At the PBEsol level, HfGe in Pnma shows a lowest optical phonon at the zone centre (negative if imaginary) of 79.68 cm⁻¹. According to PET-OMAD-S (machine-learned potential), ZnPt2Si2 in C2/m has a lowest optical phonon at the zone centre (negative if imaginary) of 54.55 cm⁻¹. According to LDA, Ta4CuGa in I422 has a lowest optical phonon at the zone centre (negative if imaginary) of 83.29 cm⁻¹. According to HSE06, Heusler MnPd2Sn has a lowest optical phonon at the zone centre (negative if imaginary) of 99.28 cm⁻¹. At the HSE06 level, CuCd2InS4 in I-42m shows a lowest optical phonon at the zone centre (negative if imaginary) of 63.60 cm⁻¹. According to PBEsol, HfRu2Ga in P4/mmm has a lowest optical phonon at the zone centre (negative if imaginary) of 109.5 cm⁻¹, a resistivity from phonons at 300 K (in the basal plane) of 14.30 μΩ cm, a resistivity from phonons at 300 K (along c) of 8.453 μΩ cm, an electron-phonon coupling constant λ of 0.269 and an electrons' mean free path at 300 K of 10.30 nm. According to PET-MAD-S 1.6 (machine-learned potential), full-Heusler TiRu2Ge (applied [110]–[001] shear of +3.6%) has a lowest optical phonon at the zone centre (negative if imaginary) of 181.2 cm⁻¹. At the r2SCAN level, cadmium sulfide in P6_3mc shows a lowest optical phonon at the zone centre (negative if imaginary) of 20.21 cm⁻¹. According to PBEsol, Fr2TlInCl6 in Fm-3m has a lowest optical phonon at the zone centre (negative if imaginary) of -27.60 cm⁻¹, a mean electronic relative permittivity of 3.562, a long-wavelength refractive index (mean over directions) of 1.887 and a birefringence (extraordinary less ordinary index) of 0.000. According to PET-OMat-S (machine-learned potential), RbCuS in P6_3/mmc has a lowest optical phonon at the zone centre (negative if imaginary) of 57.10 cm⁻¹. According to r2SCAN, Pd7Pb in I4/mmm has a lowest optical phonon at the zone centre (negative if imaginary) of 79.41 cm⁻¹. According to r2SCAN, Cu3VS3Se in R3m (+1.5% uniaxial strain parallel to [11-20]) has a lowest optical phonon at the zone centre (negative if imaginary) of 87.40 cm⁻¹, a mean electronic relative permittivity of 7.034 and a long-wavelength refractive index (mean over directions) of 2.652. According to r2SCAN, α′-Ag3In in Pm-3m (+2.25% shear strain between [001] and [110]) has a lowest optical phonon at the zone centre (negative if imaginary) of 88.42 cm⁻¹. At the PBEsol level, AlGa2P2Sb in Cm (+2% isotropic strain within the (100) plane) shows a lowest optical phonon at the zone centre (negative if imaginary) of 71.92 cm⁻¹. According to r2SCAN, ordered Mg0.4Cd0.6S in R-3m (-1% isotropic strain within the (10-10) plane) has a lowest optical phonon at the zone centre (negative if imaginary) of 53.97 cm⁻¹, a mean electronic relative permittivity of 6.420 and a long-wavelength refractive index (mean over directions) of 2.534. According to r2SCAN, WCrSi2C4 in P3m1 has a lowest optical phonon at the zone centre (negative if imaginary) of 77.66 cm⁻¹. At the Stillinger-Weber (force field) level, Cd5ZnS5Se in P3m1 shows a lowest optical phonon at the zone centre (negative if imaginary) of 43.95 cm⁻¹. According to rVV10, Y3B2 in R-3m (fixed Y3C2 cell) has a lowest optical phonon at the zone centre (negative if imaginary) of 60.21 cm⁻¹. At the rVV10 level, TiSnPtS6 in P3m1 (applied [1-100]–[11-20] shear of +5.4%) (remark: doubtful: the cells may differ in a second way, such as a distortion that only some of them made, so their differences needn't come from the stated change) shows a lowest optical phonon at the zone centre (negative if imaginary) of 23.73 cm⁻¹. At the PBEsol level, alpha-beryllium oxide (+2% isotropic strain within the (10-10) plane) shows a lowest optical phonon at the zone centre (negative if imaginary) of 315.6 cm⁻¹, a mean lattice thermal conductivity at 300 K of 290.8 W/(m K), a lattice thermal conductivity across the c axis at 300 K of 297.9 W/(m K), a lattice thermal conductivity along the c axis at 300 K of 276.6 W/(m K) and a mean lattice thermal conductivity at 300 K with a single isotope of each element of 296.9 W/(m K). Experiment gives unstrained BeO (P63mc) a thermal conductivity of 270 W/(m K) (ceramic, 323 K, 99.5% BeO) and a thermal conductivity of 260 W/(m K) (ceramic, 293 K). Experiment gives unstrained BeO (bromellite, P63mc) a thermal conductivity of 370 W/(m K) (in the basal plane). According to HSE06, Ta6CN2 in P312 has a lowest optical phonon at the zone centre (negative if imaginary) of 127.6 cm⁻¹. At the r2SCAN level, KAgTl2O2 in Cm (fixed KNaTl2O2 cell) shows a lowest optical phonon at the zone centre (negative if imaginary) of 45.98 cm⁻¹, a mean electronic relative permittivity of 6.378 and a long-wavelength refractive index (mean over directions) of 2.525. According to HSE06, YRuGe3 in I4mm has a lowest optical phonon at the zone centre (negative if imaginary) of 97.64 cm⁻¹. According to rVV10, phosphorus trichloride in P-1 has a lowest optical phonon at the zone centre (negative if imaginary) of 27.77 cm⁻¹. According to r2SCAN, SrCaNCl in P6_3mc has a lowest optical phonon at the zone centre (negative if imaginary) of 50.82 cm⁻¹, a mean electronic relative permittivity of 4.290, a long-wavelength refractive index (mean over directions) of 2.071 and a birefringence (extraordinary less ordinary index) of -0.093. According to HSE06, ordered InP0.75Sb0.25 in Pmm2 has a lowest optical phonon at the zone centre (negative if imaginary) of 47.90 cm⁻¹. According to PBEsol, SnGeSi2O8 in C2/m has a lowest optical phonon at the zone centre (negative if imaginary) of 149.2 cm⁻¹, a mean electronic relative permittivity of 4.034, a mean lattice thermal conductivity at 300 K of 23.18 W/(m K), a mean lattice thermal conductivity at 300 K with a single isotope of each element of 24.02 W/(m K) and a long-wavelength refractive index (mean over directions) of 2.009. At the PET-MAD-S 1.6+D3(BJ) (machine-learned potential) level, KNaLiVTe4 in I-4 shows a lowest optical phonon at the zone centre (negative if imaginary) of 35.51 cm⁻¹. According to PET-OMat-S (machine-learned potential), BaHfP2 in R-3m has a lowest optical phonon at the zone centre (negative if imaginary) of 81.51 cm⁻¹. According to r2SCAN, Mo2Ru4AgAl in R-3m (-3.6% uniaxial strain along [0001]) has a lowest optical phonon at the zone centre (negative if imaginary) of 119.6 cm⁻¹. According to HSE06, In3AlAsP3 in Pmm2 has a lowest optical phonon at the zone centre (negative if imaginary) of 66.42 cm⁻¹. At the r2SCAN level, GaAl2Sb3 in P3m1 shows a lowest optical phonon at the zone centre (negative if imaginary) of 49.59 cm⁻¹, a mean lattice thermal conductivity at 300 K of 40.32 W/(m K), a lattice thermal conductivity across the c axis at 300 K of 42.49 W/(m K), a lattice thermal conductivity along the c axis at 300 K of 35.99 W/(m K) and a mean lattice thermal conductivity at 300 K with a single isotope of each element of 41.25 W/(m K).